| formula | space group | functional | result | experiment |
|---|---|---|---|---|
| Cs$_2$HgPt$_2$Se$_4$ | Fmmm | HSEsol | calculated least direct gap 1.52 eV; density 7.04 g/cm³; energy above competing phases 94 meV/atom | - |
| C$_6$H$_4$O$_4$S$_2$ | P1 | r2SCAN+D4 | density 1.75 g/cm³ | - |
| Ba$_2$LaBiO$_6$ | Fm$\bar{3}$m | DD-r2SCANH with spin-orbit coupling | calculated band gap 4.7 eV | Ba2LaBiO6 (phase not stated): optical gap = 1.77 eV (powder, diffuse reflectance) |
| KInP | C2/m | r2SCAN+rVV10 | energy of formation -0.5 eV/atom | - |